Within PBEsol, hexagonal Fe$_{7}$Ru (P$\bar{6}$m2) is found to have a bulk elastic modulus of 325 GPa.

Within HSE06@PBE, tetragonal Ba$_{2}$PbSn$_{3}$O$_{9}$ (P4/mmm) is found to have a calculated band gap of 2.3 eV.

Within WC, MoW2NbC4 (Pmm2) is found to have an enthalpy of formation of -0.3 eV/atom.

CrMoO6 (P4/mbm) was studied in PBEsol, where its enthalpy of formation equals -1.6 eV/atom.